DFT results

| crystal | space group | functional | result |
|---|---|---|---|
| CdO | P42/mnm | a calculation of effective masses (r2SCAN on HSE06's structure, without spin-orbit coupling) | hole mass in the lightest direction 0.25 mₑ; hole mass in the heaviest direction 2.14 mₑ; holes' distance to the next band at their edge 0.23 eV; electrons' least distance to the next band, among the states near their edge 4.17 eV; holes' least distance to the next band, among the states near their edge 0.14 eV; distance from the electrons' edge to the other spin's 0.00 eV |
| AlLiAs2O7 | C2 | a calculation of effective masses (r2SCAN on HSE06's structure, without spin-orbit coupling) | hole mass in the lightest direction 1.72 mₑ; hole mass in the heaviest direction 6.75 mₑ; holes' distance to the next band at their edge 0.44 eV; least vertical distance from the electrons' band to the next, near its edge, in r2SCAN 2.91 eV; holes' least distance to the next band, among the states near their edge 0.18 eV |
| CdCaGe2N4 | I-4 | a calculation of effective masses (r2SCAN on HSE06's structure, without spin-orbit coupling) | hole mass in the lightest direction 2.37 mₑ; hole mass in the heaviest direction 2.78 mₑ; holes' distance to the next band at their edge 0.52 eV; electrons' least distance to the next band, among the states near their edge 2.12 eV; holes' least distance to the next band, among the states near their edge 0.24 eV |
| SiSeS | I212121 | a calculation of effective masses (r2SCAN on HSE06's structure, without spin-orbit coupling) | hole mass in the lightest direction 0.88 mₑ; hole mass in the heaviest direction 3.38 mₑ; density-of-states mass of the holes 2.35 mₑ; holes' distance to the next band at their edge 0.88 eV; holes' least distance to the next band, among the states near their edge 0.57 eV |
| SnGeO3 | R-3 | a calculation of effective masses (r2SCAN on HSE06's structure, without spin-orbit coupling) | hole mass in the lightest direction 0.34 mₑ; hole mass in the heaviest direction 1.23 mₑ; holes' distance to the next band at their edge 2.02 eV; electrons' least distance to the next band, among the states near their edge 0.51 eV; holes' least distance to the next band, among the states near their edge 1.82 eV; distance from the electrons' edge to the other spin's 0.00 eV |
| CdGa2SiN4 | I-42m | a calculation of effective masses (r2SCAN on HSE06's structure, without spin-orbit coupling) | hole mass in the lightest direction 1.17 mₑ; hole mass in the heaviest direction 1.63 mₑ; holes' distance to the next band at their edge 1.35 eV; electrons' least distance to the next band, among the states near their edge 1.37 eV; holes' least distance to the next band, among the states near their edge 1.10 eV |
| Zn3Li2O4 | Pmm2 | a calculation of effective masses (r2SCAN on HSE06's structure, without spin-orbit coupling) | hole mass in the lightest direction 1.31 mₑ; hole mass in the heaviest direction 5.70 mₑ; holes' distance to the next band at their edge 0.02 eV; electrons' least distance to the next band, among the states near their edge 3.50 eV; holes' least distance to the next band, among the states near their edge 0.02 eV |
| lutetium oxyiodide | P4/nmm | a calculation of effective masses (r2SCAN on HSE06+D3's structure, without spin-orbit coupling) | hole mass in the lightest direction 0.46 mₑ; hole mass in the heaviest direction 3.07 mₑ; holes' distance to the next band at their edge 0.34 eV; electrons' least distance to the next band, among the states near their edge 0.00 eV; holes' least distance to the next band, among the states near their edge 0.00 eV |
| lanthanum sulfide iodide | R-3m | a calculation of effective masses (r2SCAN on HSE06+D3's structure, without spin-orbit coupling) | hole mass in the lightest direction 0.68 mₑ; hole mass in the heaviest direction 1.21 mₑ; holes' distance to the next band at their edge 0.65 eV; electrons' least distance to the next band, among the states near their edge 0.66 eV; holes' least distance to the next band, among the states near their edge 0.52 eV |
| WPbBa2O6 | R-3 | a calculation of effective masses (r2SCAN on HSE06's structure, without spin-orbit coupling) | hole mass in the lightest direction 0.45 mₑ; hole mass in the heaviest direction 0.63 mₑ; holes' distance to the next band at their edge 1.57 eV; electrons' least distance to the next band, among the states near their edge 0.34 eV; holes' least distance to the next band, among the states near their edge 1.16 eV |
| zinc germanium nitride | I-42d | a calculation of effective masses (r2SCAN on HSE06's structure, without spin-orbit coupling) | hole mass in the lightest direction 0.62 mₑ; hole mass in the heaviest direction 1.08 mₑ; holes' distance to the next band at their edge 0.17 eV; electrons' least distance to the next band, among the states near their edge 1.55 eV; holes' least distance to the next band, among the states near their edge 0.09 eV |
| SrGeTeO6 | P312 | a calculation of effective masses (r2SCAN on HSE06's structure, without spin-orbit coupling) | hole mass in the lightest direction 6.21 mₑ; hole mass in the heaviest direction 9.63 mₑ; holes' distance to the next band at their edge 0.29 eV; electrons' least distance to the next band, among the states near their edge 2.82 eV; holes' least distance to the next band, among the states near their edge 0.04 eV |
| SnGaZnP3 | C2221 | a calculation of effective masses (r2SCAN on HSE06's structure, without spin-orbit coupling) | hole mass in the lightest direction 0.41 mₑ; hole mass in the heaviest direction 0.43 mₑ; holes' distance to the next band at their edge 0.01 eV; electrons' least distance to the next band, among the states near their edge 0.04 eV; holes' least distance to the next band, among the states near their edge 0.00 eV; mean mass of the heavier carrier in r2SCAN 0.42 mₑ |
| indium antimonate | P2/c | a calculation of effective masses (r2SCAN on HSE06's structure, without spin-orbit coupling) | hole mass in the lightest direction 2.47 mₑ; hole mass in the heaviest direction 12.99 mₑ; holes' distance to the next band at their edge 0.40 eV; electrons' least distance to the next band, among the states near their edge 4.14 eV; holes' least distance to the next band, among the states near their edge 0.05 eV |
| PtSbP | P213 | a calculation of effective masses (r2SCAN on HSE06+D3's structure, without spin-orbit coupling) | hole mass in the lightest direction 0.22 mₑ; hole mass in the heaviest direction 0.22 mₑ; holes' distance to the next band at their edge 0.98 eV; electrons' least distance to the next band, among the states near their edge 0.00 eV; holes' least distance to the next band, among the states near their edge 0.71 eV; limited density-of-states mass of the electrons in r2SCAN 3.70 mₑ |
| BaPbSn2O6 | R3 | a calculation of effective masses (r2SCAN on HSE06's structure, without spin-orbit coupling) | hole mass in the lightest direction 1.48 mₑ; hole mass in the heaviest direction 4.08 mₑ; holes' distance to the next band at their edge 0.81 eV; least vertical distance from the electrons' band to the next, near its edge, in r2SCAN 1.66 eV; holes' least distance to the next band, among the states near their edge 0.58 eV |
| CuYTe2 | P63mc | a calculation of effective masses (r2SCAN on HSE06's structure, without spin-orbit coupling) | hole mass in the lightest direction 0.319 mₑ; hole mass in the heaviest direction 0.856 mₑ; holes' distance to the next band at their edge 0.03 eV |
| SrGa2O4 | I-4 | a calculation of effective masses (r2SCAN on HSE06's structure, without spin-orbit coupling) | hole mass in the lightest direction 1.45 mₑ; hole mass in the heaviest direction 4.75 mₑ; holes' distance to the next band at their edge 0.34 eV; least vertical distance from the electrons' band to the next, near its edge, in r2SCAN 3.56 eV; holes' least distance to the next band, among the states near their edge 0.23 eV |
| WMo2Se4S2 | P3m1 | r2SCAN+D4 | hole mass in the lightest direction 0.73 mₑ; hole mass in the heaviest direction 1.82 mₑ; holes' distance to the next band at their edge 0.42 eV; mean electron mass within the layers 0.29 mₑ |
| calcium cyanamide | R-3m | a calculation of effective masses (r2SCAN on HSE06's structure, without spin-orbit coupling) | hole mass in the lightest direction 0.60 mₑ; hole mass in the heaviest direction 1.72 mₑ; holes' distance to the next band at their edge 0.00 eV; electrons' least distance to the next band, among the states near their edge 2.46 eV; holes' least distance to the next band, among the states near their edge 0.00 eV |
| BeNaP | P63/mmc | a calculation of effective masses (r2SCAN on HSE06's structure, without spin-orbit coupling) | hole mass in the lightest direction 0.40 mₑ; hole mass in the heaviest direction 8.63 mₑ; holes' distance to the next band at their edge 0.00 eV; electrons' least distance to the next band, among the states near their edge 0.40 eV; holes' least distance to the next band, among the states near their edge 0.00 eV; mean mass of the heavier carrier in r2SCAN 0.62 mₑ |
| Tl5O2Cl | Pm | a calculation of effective masses (r2SCAN on HSE06's structure, without spin-orbit coupling) | hole mass in the lightest direction 0.16 mₑ; hole mass in the heaviest direction 2.23 mₑ; holes' distance to the next band at their edge 0.63 eV; electrons' least distance to the next band, among the states near their edge 0.02 eV; holes' least distance to the next band, among the states near their edge 0.51 eV; mean mass of the heavier carrier in r2SCAN 0.40 mₑ |
| rhombohedral BiI3 | R-3 | a calculation of effective masses (r2SCAN on HSE06+D3's structure, without spin-orbit coupling) | hole mass in the lightest direction 1.41 mₑ; hole mass in the heaviest direction 1.51 mₑ; holes' distance to the next band at their edge 0.28 eV; electrons' least distance to the next band, among the states near their edge 0.08 eV; holes' least distance to the next band, among the states near their edge 0.01 eV; mean mass of the heavier carrier in r2SCAN 1.48 mₑ |
| NaSi2N3 | Imm2 | a calculation of effective masses (r2SCAN on HSE06's structure, without spin-orbit coupling) | hole mass in the lightest direction 0.52 mₑ; hole mass in the heaviest direction 18.05 mₑ; holes' distance to the next band at their edge 1.62 eV; electrons' least distance to the next band, among the states near their edge 0.14 eV; holes' least distance to the next band, among the states near their edge 1.32 eV |